Computed values

| compound | system | method | remark | H-N ICOHP (avg.), added H attached to 1 N [eV] | ICOBI_avg (H–N) for added H with 1 H–N bonds |
|---|---|---|---|---|---|
| initially bare GaN(10-10), after adsorbing 1.0 HF per nm² | 0.99 nm² cell | r2SCAN+rVV10 | from a provisional projection | -8.65 | 0.86 |
| HBr-covered AlN(10-10) (9.7 HBr/nm², initially bare) | 0.93 nm² cell | r2SCAN+rVV10 | a rebuilt layer, which a real surface needn't reach; from a provisional projection | -8.62 | 0.82 |
| monoclinic HfO2(001) surface, aminated to give 3.8 bridging NH2 and 3.8 bridging OH per nm², onto which 3.8 HCl per nm² have been adsorbed | 1.05 nm² cell | r2SCAN+rVV10 | a rebuilt layer, which a real surface needn't reach; from a provisional projection; the starting surface has a lower form | -8.98 | 0.83 |